Simulation summary

Crystal & Space group & Functional & Distance to the convex hull [meV/atom] & Atomization energy per atom [eV atom⁻¹] & Density ρ [g cm⁻³] \\
\hline
Bi6MnSe10 & R-3m & r2SCAN+rVV10 & 8 & 3.18 & 7.34 \\
C17H10N2O4 & P-1 & r2SCAN+rVV10 & 226 & 5.53 & 1.54 \\